Simulation summary

crystal	symmetry	system	method	result
NiSi	Pnma	C-N pair (C off-centre on a vacant Ni site and N off-centre on a vacant Ni site), MnP type structure, 96-site supercell, 3.17 Å apart, on lattice sites 3.34 Å apart, sharing 1 host neighbour, C beside 4 Si and 1 Ni, N beside 3 Si and 1 Ni	r2SCAN	change in the relaxation volume on pairing 1.5 Å³; largest displacement of a host atom 0.61 Å; Bader charge of C -2.52 e; shortest C-Si distance 1.89 Å; displacement of C off the lattice site 0.92 Å; Bader charge of N -2.18 e
Ru	P6_3/mmc	Cl-N complex (off-center substitutional Cl at the Ru site, interstitial N), 96-site supercell, 2.50 Å apart, sharing no host neighbours, Cl beside 3 Ru, N beside 5 Ru	r2SCAN	change in the relaxation volume on pairing -1.2 Å³; largest displacement of a host atom 0.17 Å; Bader charge of Cl -0.46 e; shortest Cl-Ru distance 2.20 Å; displacement of Cl off the lattice site 0.63 Å; Bader charge of N -1.03 e